Calculated properties

Mg3CdTe4 [P-43m], Re on Cd's site, an ordered alloy | DD-RSH-CAM | max. stable charge state q: 2 e | lowest stable charge state: 0.00 e
tetragonal ordered In$_{0.5}$Al$_{0.5}$P [P$\bar{4}$m2], Cl interstitial (Cl$_{\mathrm{i}}$) | HSE (remark: a lower state may be missing; this method missed its lab check) | max. stable charge state q: 1 e | lowest stable charge state: -1 e
Pb on Ga's site in free-standing monolayer GaSe | HSE | upper limit of the stable charge-state range: 1 e | most negative stable charge state: -1 e
clausthalite (lead selenide), Y atom occupying a Pb lattice site (YPb) | HSE (remark: a further charge may be stable; this method missed its lab check) | max. stable charge state q: 1 e | lowest stable charge state: 0.00 e
Ge4SeS3 [P-1], Si on Ge's site, an ordered alloy, on the 2i site with 3 S neighbours at a mean 2.44 Å | r²SCAN+rVV10 with HSE06 band edges (remark: a charge may not be stable; a further charge may be stable) | max. stable charge state q: 2 e | lowest stable charge state: 0.00 e
luzonite Ga$_{0.75}$Al$_{0.25}$As [P$\bar{4}$3m], Sr atom occupying an Al lattice site (SrAl), ordered phase of the alloy | r²SCAN with HSE06 band edges (remark: a lower state may be missing; a further charge may be stable; this method missed its lab check) | max. stable charge state q: 0.00 e | lowest stable charge state: -1 e
monoclinic arsenic tritelluride, Cd atom occupying an As lattice site (CdAs), 4i Wyckoff site, 6 Te neighbours, mean distance 2.87 Å | DD-RSH-CAM (remark: this method missed its lab check) | max. stable charge state q: 0.00 e | lowest stable charge state: -1 e
cubic ordered In$_{0.25}$Al$_{0.75}$As [P$\bar{4}$3m], H atom occupying an As lattice site (HAs), ordered phase of the alloy | DD-RSH-CAM | max. stable charge state q: 2 e | lowest stable charge state: -2 e